Q: What does DFT-PBEsol give for ZnMgO₂ (Pmmn, No. 59)?
A: The E_form is -2.11 eV per atom.

Q: What does DFT (r2SCAN) give for Ni₉Fe₂Ge (P4/mmm, No. 123)?
A: The E_form is -0.16 eV per atom.

Q: What does rev-vdW-DF2 give for SnTi₂S₆ (P3̄m1, No. 164)?
A: The E_form is -1.12 eV per atom.

Task: estimate the optPBE-vdW result for InCr₄Mo (F4̄3m, No. 216).
Answer: E_form 0.17 eV per atom

Task: estimate the DFT-PBEsol result for Cs2K2CdAsP (R-3m) (R-3m order with 100% unlike pairs).
Answer: E_form -0.36 eV per atom

Task: estimate the DFT-PBEsol result for Hg₂Cd₃S₃Te₂ (I4̄m2, No. 119).
Answer: E_form -0.35 eV per atom

Task: estimate the DFT-PBEsol result for Ga₂NiCo₂CuFe₂ (P4̄m2, No. 115).
Answer: E_form -0.14 eV per atom

Q: What does hybrid DFT (HSE06) give for PtNi2CuRu4 (P4mm)?
A: The E_form is 0.30 eV per atom.

Task: estimate the DFT-PBEsol result for In₄GaAs₃Bi₂ (Imm2, No. 44).
Answer: E_form 0.01 eV per atom

Task: estimate the MACE-MPA-0 (machine-learned potential) result for Bi₂SnBa (Cmcm, No. 63).
Answer: E_form -0.43 eV per atom

Q: What does DFT (r2SCAN) give for Hg₃S₂Se (P6₃mc, No. 186) (remark: doubtful)?
A: The E_form is -0.20 eV per atom.

Task: estimate the DFT (LDA) result for Ni6Zn2N (P4/mmm) (remark: doubtful: it includes the strain energy of another functional's geometry).
Answer: E_form -0.30 eV per atom

Task: estimate the DFT (LDA) result for VMgF₅ (C2/c, No. 15) (remark: doubtful: it includes the strain energy of another functional's geometry).
Answer: E_form -3.33 eV per atom

Q: What does DFT (LDA) give for Cu₂Ni (P3̄m1, No. 164) (remark: doubtful: it includes the strain energy of another functional's geometry)?
A: The E_form is 0.01 eV per atom.

Task: estimate the DFT-PBEsol result for Ga₃W₂ (P1̄, No. 2) (remark: doubtful: it relaxed to a cell whose proportions differ from the given one's by over 8%).
Answer: E_form 0.12 eV per atom

Task: estimate the hybrid DFT (HSE06) result for BaHSeI (P63mc).
Answer: E_form -1.38 eV per atom

Task: estimate the PET-OMat-S (machine-learned potential) result for Ga₅FeEr (P4/mmm, No. 123).
Answer: E_form -0.39 eV per atom

Task: estimate the hybrid DFT (HSE06) result for HgAsP (C2, No. 5) (remark: doubtful: it includes the strain energy of another functional's geometry).
Answer: E_form 0.14 eV per atom

Q: What does MS2 give for CoNi3SiGe (P3m1) (remark: doubtful: it includes the strain energy of another functional's geometry)?
A: The E_form is -0.32 eV per atom.

Q: What does hybrid DFT (HSE06) give for Zn₃Au₅ (P4/mmm, No. 123)?
A: The E_form is -0.21 eV per atom.

Task: estimate the DFT (r2SCAN) result for CoPt₇ (I4/mmm, No. 139) (remark: not the ground state; doubtful: it includes the strain energy of another functional's geometry).
Answer: E_form -0.07 eV per atom

Q: What does r2SCAN+rVV10 give for TaS₂ (R3̄m, No. 166) (remark: doubtful: it includes the strain energy of another functional's geometry)?
A: The E_form is -1.24 eV per atom.
In experiments on TaS2 (phase not stated), the formation enthalpy is -84.6 kcal/mol (298 K).

Task: estimate the DFT (r2SCAN) result for Ti₂Al₂O₇ (C2/m, No. 12) (remark: doubtful).
Answer: E_form -3.17 eV per atom

Task: estimate the PET-OMat-S (machine-learned potential) result for Pb₂Cu₂Mg₃P₄ (P3̄m1, No. 164).
Answer: E_form -0.31 eV per atom